[transition-state theory on optB88-vdW//r2SCAN+rVV10] amorphous SiO2 with a methylated surface, used as a model of SiOCH, having 2.8 Si-CH3 and 1.4 OH per square nanometer, reaction [CO2]H* + RuO4 → [CO2]ORuO2(OH)* at a full inhibitor layer of HCOOH (bound by HCOOH + OH* → CHO2* + H2O; 1.4 per nm²), 1.45 nm² cell, gas at 10 Pa (remark: not checked against measurements; one patch of a glass that a learned potential made; the slab may have a lower form; with estimated vibrations): log10 of the net rate per site in s⁻¹ at 150 °C, ignoring competing reactions = -2.2, log10 of the net rate per site in s⁻¹ at 250 °C, ignoring competing reactions = -1.7, log10 of the net rate per site in s⁻¹ at 350 °C, ignoring competing reactions = -1.4